Calculated properties

When a 2-atom Zn cluster on monolayer MoTe2 (unreacted with the surface) is calculated with PBEsol (remark: the same calculation in r2SCAN+rVV10 missed its lab check), the energy of the heaped or upright form relative to the flat-lying form is 0.24 eV.
When the Nb_n cluster (n = 4) on a clean wurtzite ZnO(10-10) slab (adsorption only, no surface reaction) is calculated with PBEsol (remark: the same calculation in r2SCAN+rVV10 missed its lab check; rests on an intact structure that is metastable against reacting with the surface; the flat form isn't level), the energy of the heaped or upright form relative to the flat-lying form is 0.35 eV.
When tin cluster (n = 3) on a bare RuO2(110) substrate (adsorption only, no surface reaction) is calculated with r2SCAN+rVV10 (remark: this method missed its lab check; the slab's magnetism may be an artefact), the energy of the heaped or upright form relative to the flat-lying form is 2.23 eV.
We ran PBEsol on bismuth cluster (n = 2) on a bare InP(110) substrate (adsorption only, no surface reaction) (remark: the same calculation in r2SCAN+rVV10 missed its lab check) and found that its energy of the heaped or upright form relative to the flat-lying form is 1.16 eV.
We ran r2SCAN+rVV10 on Al_4 cluster on the bare buckled-dimer Si(100) surface in its p(2×2) cell (adsorption only, no surface reaction) (remark: this method missed its lab check) and found that its energy of the heaped or upright form relative to the flat-lying form is 1.92 eV.
We ran rev-vdW-DF2 on a 4-atom Nb cluster on β-Si3N4(10-10) with 4.5 NH2 and 4.5 NH per nm² (unreacted with the surface) (remark: the same calculation in r2SCAN+rVV10 missed its lab check; may include a change of the surface itself; rests on an intact structure that is metastable against reacting with the surface; the flat form isn't level) and found that its energy of the heaped or upright form relative to the flat-lying form is -0.44 eV.
When a 5-atom In cluster on Ag(111) (unreacted with the surface) is calculated with RPBE (remark: the same calculation in r2SCAN+rVV10 missed its lab check; a larger cell may hold a lower, longer shape), the energy of the heaped or upright form relative to the flat-lying form is 0.32 eV.
When Sn_6 cluster on 1L-MoSe2 (adsorption only, no surface reaction) is calculated with r2SCAN+rVV10 (remark: this method missed its lab check), the energy of the heaped or upright form relative to the flat-lying form is -1.30 eV.